Calculated properties

bixbyite indium sesquioxide, interstitial silver atom (Ag$_{\mathrm{i}}$)
functional: r²SCAN with HSE06 band edges
remark: a lower state may be missing; the carriers may be the host's own; a charge may not be stable
q$_{max}$ (stable charge states): 3 e

substitutional Mn on the Hf site in freestanding 1T-HfS$_{2}$ monolayer
functional: HSE06
upper end of the range of stable charges: 0.00 e
lowest accessible stable charge state q: -2 e

gallium(III) nitride (GaN), fluorine incorporated on the nitrogen sublattice (FN)
functional: DD-RSH-CAM
remark: a further charge may be stable
q$_{max}$ (stable charge states): 2 e
lower end of the stable charge-state range: 0.00 e

zinc-blende cadmium(II) sulfide, fluorine incorporated on the sulfur sublattice (FS)
functional: HSE06
remark: this method missed its lab check
q$_{max}$ (stable charge states): 1 e
lower end of the stable charge-state range: 0.00 e

HfZrO4 (P-1), Al on Zr's site, an ordered alloy
functional: r²SCAN with HSE06 band edges
remark: this method missed its lab check
q$_{max}$ (stable charge states): 1 e
lower end of the stable charge-state range: -1 e

cubic scandium(III) oxide, interstitial fluorine atom (F$_{\mathrm{i}}$)
functional: HSE06
remark: a lower state may be missing; the guest may have taken a host atom's site; this method missed its lab check
q$_{max}$ (stable charge states): 3 e

ferroelectric LiTaO3 (R3c), interstitial Mg
functional: DD-RSH-CAM
remark: a lower state may be missing; the guest may have taken a host atom's site; a further charge may be stable; this method missed its lab check
q$_{max}$ (stable charge states): 2 e

indium(III) arsenide (InAs), interstitial molybdenum atom (Mo$_{\mathrm{i}}$)
functional: r²SCAN+rVV10 with HSE06 band edges
remark: a lower state may be missing; a charge may not be stable; a further charge may be stable; this method missed its lab check
q$_{max}$ (stable charge states): 3 e

α-gallia (R$\bar{3}$c, rhombohedral), zinc incorporated on the gallium sublattice (ZnGa)
functional: DD-RSH-CAM
remark: a further charge may be stable; this method missed its lab check
q$_{max}$ (stable charge states): 1 e
lower end of the stable charge-state range: -1 e

hafnium dioxide (HfO$_{2}$) (P4$_{2}$/nmc, tetragonal), magnesium incorporated on the hafnium sublattice (MgHf)
functional: DD-RSH-CAM
q$_{max}$ (stable charge states): 2 e
lower end of the stable charge-state range: -2 e

Pb2ZrTiO6 (R3m), Cr on Zr's site
functional: HSE06
remark: a further charge may be stable; this method missed its lab check
q$_{max}$ (stable charge states): 2 e
lower end of the stable charge-state range: -1 e

α-arsenic(III) selenide, bromine incorporated on the selenium sublattice (BrSe), site 4e (2 × As, mean bond length 2.43 Å)
functional: HSE06
remark: this method missed its lab check
q$_{max}$ (stable charge states): 1 e
lower end of the stable charge-state range: -1 e

wurtzite cadmium(II) selenide (P6$_{3}$mc, hexagonal), interstitial nickel atom (Ni$_{\mathrm{i}}$)
functional: r²SCAN+rVV10 with HSE06 band edges
remark: a lower state may be missing; a further charge may be stable; a charge may not be stable
q$_{max}$ (stable charge states): 2 e

Al$_{7}$InN$_{8}$ (Cm, monoclinic), interstitial hydrogen atom (H$_{\mathrm{i}}$), alloy with an ordered atomic arrangement
functional: r²SCAN with HSE06 band edges
remark: a lower state may be missing
q$_{max}$ (stable charge states): 1 e
lower end of the stable charge-state range: -1 e

As on Se's site in free-standing monolayer 1T-PtSe2
functional: dielectric-dependent range-separated hybrid r²SCAN
upper end of the range of stable charges: 1 e
lowest accessible stable charge state q: -1 e

2H-molybdenum(IV) selenide, carbon incorporated on the selenium sublattice (CSe)
functional: HSE06
remark: a further charge may be stable
q$_{max}$ (stable charge states): 0.00 e
lower end of the stable charge-state range: -1 e

α-aluminum trifluoride, beryllium incorporated on the aluminum sublattice (BeAl)
functional: HSE06
remark: a lower state may be missing; a further charge may be stable; not checked against measurements
q$_{max}$ (stable charge states): 1 e
lower end of the stable charge-state range: -1 e

c-boron monoarsenide, chlorine incorporated on the arsenic sublattice (ClAs)
functional: HSE06
q$_{max}$ (stable charge states): 2 e
lower end of the stable charge-state range: 0.00 e

rhombohedral germanium monotelluride, iron incorporated on the germanium sublattice (FeGe)
functional: r²SCAN+rVV10 with HSE06 band edges
remark: this method missed its lab check
q$_{max}$ (stable charge states): 0.00 e
lower end of the stable charge-state range: -1 e

C (Fd-3m), interstitial P
functional: r²SCAN with HSE06 band edges
remark: a lower state may be missing; a further charge may be stable
q$_{max}$ (stable charge states): 1 e
lower end of the stable charge-state range: -1 e

magnesia (MgO), bromine incorporated on the oxygen sublattice (BrO)
functional: r²SCAN with HSE06 band edges
remark: a further charge may be stable; this method missed its lab check
q$_{max}$ (stable charge states): 1 e
lower end of the stable charge-state range: 0.00 e

orthorhombic Sb2Se3 (Pnma), Y on Sb's site, on the 4c site with 6 Se neighbours at a mean 2.95 Å
functional: r²SCAN+rVV10 with HSE06 band edges
remark: a charge may not be stable
q$_{max}$ (stable charge states): 2 e

tetragonal barium titanium oxide, phosphorus incorporated on the titanium sublattice (PTi)
functional: HSE06
remark: the perfect host is probably unstable at 0 K; this method missed its lab check
q$_{max}$ (stable charge states): 1 e
lower end of the stable charge-state range: 0.00 e

zinc-blende GeSi (F-43m), interstitial Mg
functional: r²SCAN with HSE06 band edges
remark: a lower state may be missing; a further charge may be stable
q$_{max}$ (stable charge states): 2 e
lower end of the stable charge-state range: 1 e